{"formula": "pristine (0001) facet of α-phase Al2O3", "case": "Si atom (bonded to N and 3 C; one of 2 alike) of intact adsorbed SiMe3(NHSiMe3), coverage = 0.73/nm2", "xc": "HSE06 ΔSCF on r2SCAN+rVV10 geometries", "remark": "not checked against measurements", "core-level Si 2p3/2 binding-energy shift (relative to Si bonded to N and 3 C in gaseous SiMe3(NHSiMe3)) [eV]": 0.39}